La2SbTe3(100) [P4/nmm], 11.1 Å film by DFT-LDA → density of states within about 0.2 eV of the Fermi level 0.483 states/eV per atom
Au5In [P2/m], (110) surface, 8.5 Å film by DFT (r2SCAN) (remark: doubtful: the cells may differ in a second way, such as a distortion that only some of them made, so their differences needn't come from the stated change) → density of states within about 0.2 eV of the Fermi level 0.310 states/eV per atom